| Formula | Space group | System | Theory | Remark | Result |
|---|---|---|---|---|---|
| Co2NiAl3 | P3m1, trigonal | neutral Co antisite on the Ni site (Co(Ni)), vs. pure elements, 54 atoms/cell | BEEF-vdW | doubtful: it includes the strain energy of another functional's geometry | defect formation enthalpy ΔHf 0.3 eV |
| BaSr5S2Te2Se2 | Pm, monoclinic | - | SevenNet-0 (machine-learned potential) | - | B0 38 GPa |